DFT results

Within EAM (force field), the Pd₂Pt₅Mg (1 0 0) surface [I4/mmm] (7.8-Å-thick slab) is found to have a surface energy γ of 1.8 J m-2. Within MS-B86bl, the (11-20) surface of InAl3As2Sb2 [P3m1] (4.2 Å film) (remark: doubtful: it includes the strain energy of another functional's geometry) is found to have a surface energy γ of 0.4 J m-2. the C40 CrSi₂ (0001) surface (10.5-Å-thick slab) was studied in r2SCAN meta-GGA, where its surface energy γ equals 2.0 J m-2. Within DFT (PBEsol), the BiUTe (1 0 0) surface [P4/nmm] (10.9-Å-thick slab) is found to have a surface energy γ of 0.8 J m-2. The (001) surface of LaRhSn2 [Cmcm] (9.2 Å film) was studied in DFT-LDA (remark: doubtful: it includes the strain energy of another functional's geometry), where its surface energy γ equals 1.2 J m-2. Within HSE06 hybrid DFT, the In₄HgAs₄Se (11-20) surface [R3m] (6.5-Å-thick slab) (remark: doubtful: it includes the strain energy of another functional's geometry) is found to have a surface energy γ of 0.5 J m-2. Within BEEF-vdW, the GaInAuCa (1 0 0) surface [C2/m] (5.2-Å-thick slab) (remark: doubtful: it includes the strain energy of another functional's geometry) is found to have a surface energy γ of 0.7 J m-2. The (001) surface of PtAg8 [I4/mmm] (8.0 Å film) was studied in HSE06 hybrid DFT (remark: doubtful: it includes the strain energy of another functional's geometry), where its surface energy γ equals 1.0 J m-2. Within r2SCAN meta-GGA, the (10-10) surface of La3RhPt2In3 [P-62m] (6.6 Å film) is found to have a surface energy γ of 1.2 J m-2. Within DFT (PBEsol), the ZnCaGe (11-20) surface [P6₃/mmc] (8.5-Å-thick slab) is found to have a surface energy γ of 1.1 J m-2. the BaBF₅ (1 0 0) surface [Pmn2₁] (7.4-Å-thick slab) was studied in DFT (PBEsol), where its surface energy γ equals 0.4 J m-2. the Al₅Rh₆Mn (0 1 0) surface [Cmmm] (12.6-Å-thick slab) was studied in DFT (PBEsol), where its surface energy γ equals 2.2 J m-2. Within HSE06 hybrid DFT, the AlCdSbS (11-20) surface [R3m] (8.5-Å-thick slab) is found to have a surface energy γ of 0.4 J m-2. Within HSE06 hybrid DFT, the HfGeSi₂O₈ (0 1 0) surface [Cmm2] (9.5-Å-thick slab) is found to have a surface energy γ of 1.1 J m-2. Within DFT (PBEsol), the (001) surface of SnO2 [Fd-3m] (4.5 Å film) is found to have a surface energy γ of 0.9 J m-2. Within DFT (PBEsol), the (010) surface of PdAu6In2 [C2/m] (4.1 Å film) (remark: doubtful: the cells may differ in a second way, such as a distortion that only some of them made, so their differences needn't come from the stated change) is found to have a surface energy γ of 1.1 J m-2.